Calculated properties

With PBEsol+SOC, we obtain for Mn2Pd3 in I4/mmm (remark: not the ground state) a D(E) averaged from about 0.2 eV below to about 0.2 eV above EF of 0.478 states/eV per atom, a maximum spin magnetic moment on a single atom of 3.896 μ_B and a max. abs. orbital moment on a single atom of 0.030 μ_B. Experiment gives Mn0.80Pd1.20 (alloy, CuAuI type, P4/mmm) an ordered moment of 4.2 μB (for Mn, 298 K, neutron diffraction).

With r2SCAN, we obtain for a neutral magnesium monovacancy (V_Mg) in Mg2NiIn8 in P4/mmm, #123 (supercell of 33 atoms) a mean radial shift ⟨Δr⟩ of the defect's first neighbours (negative if inward) of -0.053 Å and a max. displacement of host atoms of 0.066 Å.

With r2SCAN, we obtain for MnNi3Zn2 in P4/mmm, #123 a lattice parameter along the a axis of 2.893 Å and a lattice constant c of 8.520 Å.

Calculations on the (001) facet of TiSnS4 in P2_1/c, #14 (9.1 Å thick film) with r2SCAN+SOC yield a surface energy σ of -0.14 J/m².

Calculations on an iron atom occupying a copper lattice site (Fe_Cu) (site 2 of 2) in enargite-type Cu3PSe4 (substitution level 1/12) with r2SCAN+rVV10 (remark: doubtful: it includes the strain energy of another functional's geometry) yield an energy of substitution of 0.46 eV.

With HSE06, we obtain for La8Sb3As2S3 in C2/m an E_f of -1.87 eV atom⁻¹.

Calculations on Nb4BC7 in P-6m2 with RPA@r2SCAN yield an E_f of 0.51 eV atom⁻¹.

Calculations on Rh5Pt4 in I4/mmm, #139 with PET-OMat-S (machine-learned potential) yield an E_f of -0.03 eV atom⁻¹.

With MACE-MPA-0 (machine-learned potential), we obtain for Mg4Au5Al in P4/mmm, #123 a bulk modulus of 81 GPa.

Calculations on the (100) facet of NaHgPS4 in I-4, #82 (12.7 Å thick film) with PBEsol (remark: doubtful: the cells may differ in a second way, such as a distortion that only some of them made, so their differences needn't come from the stated change) yield a surface energy σ of 0.08 J/m².

Calculations on Al7SiP6As2 in P1, #1 (near pair) with r2SCAN (remark: doubtful: the reference from which the result counts may be unsound) yield a pair association energy (negative favors association) of 0.067 eV.

Calculations on the (11-20) surface of Ta3Cu2Al3 in P3m1 (8.7 Å film) with HISS yield a calculated VBM–CBM gap of 0.00 eV.

Calculations on Y8CN3 in R-3m, #166 with PBEsol yield a D(E) averaged from about 0.4 eV below to about 0.4 eV above EF of 0.807 states/eV per atom.

With vdW-DF-cx, we obtain for Nb substituting for Ta (site 5 of 5) in Ta5C2N3 in Cm (1 in 15) a D(E) averaged from about 0.4 eV below to about 0.4 eV above EF of 0.460 states/eV per atom.

With PBEsol, we obtain for a neutral manganese monovacancy (V_Mn) in MnRhNiGa in F-43m, #216 (supercell of 32 atoms) a D(E) averaged from about 0.4 eV below to about 0.4 eV above EF of 0.543 states/eV per atom, a spin polarization around the Fermi energy of -5.91 %, a cell spin magnetic moment of 30.49 μ_B and a maximum spin magnetic moment on a single atom of 3.472 μ_B.

With PET-MAD-S 1.6 (machine-learned potential), we obtain for Cs2Rb2Ag3AuS2Se2 in P1 a transverse acoustic velocity vT in polycrystalline form of 1.200 km/s and a ΘD (elastic) of 119.9 K.

Calculations on MgLa2 in Cmcm, #63 with SCAN+rVV10 yield a D(E) averaged from about 0.2 eV below to about 0.2 eV above EF of 1.153 states/eV per atom.

With WC, we obtain for the (010) facet of PbS2 in Pnnm, #58 (10.5 Å thick film) a calculated VBM–CBM gap of 0.68 eV.

Calculations on a neutral oxygen monovacancy (V_O) in MnO in R-3m, #166 (-3.6% biaxial strain in the (0001) plane, 28-atom supercell) with PBEsol yield a cell spin magnetic moment of 0.000 μ_B and a maximum spin magnetic moment on a single atom of 3.926 μ_B.

With optPBE-vdW, we obtain for the (11-20) facet of ordered PdIn0.5Ga0.5 in P6_3/mmc, #194 (8.3 Å thick film) a work function φ of 4.63 eV.

With LAK, we obtain for a neutral La vacancy in MgLa2Si2 in P4/mbm (30-atom cell) a D(E) averaged from about 0.4 eV below to about 0.4 eV above EF of 0.450 states/eV per atom.

Calculations on CuIn4AlO8 in F-43m, #216 with HSE06 yield a D(E) averaged from about 0.4 eV below to about 0.4 eV above EF of 0.330 states/eV per atom and a maximum spin magnetic moment on a single atom of 0.047 μ_B.

With DD-r2SCANH, we obtain for an antimony atom occupying a selenium lattice site (Sb_Se) in K2HgSeTe in P2_1/m, #11 (substitution level 1/6) a calculated maximum gap around the Fermi energy of 1.897 eV, a calculated gap between the highest occupied and lowest unoccupied levels of 1.897 eV, a cell spin magnetic moment of 1 μ_B and a maximum spin magnetic moment on a single atom of 0.538 μ_B.

With PBEsol+DMFT, we obtain for a neutral Ni vacancy (next to 4 Fe, 4 Ni and 4 Pt) in Fe2Pt3Ni3 in I4122 (32-atom cell) a maximum PM-phase persistent d-shell moment of 2.773 μ_B and a largest instantaneous d-shell magnetic moment of 2.944 μ_B.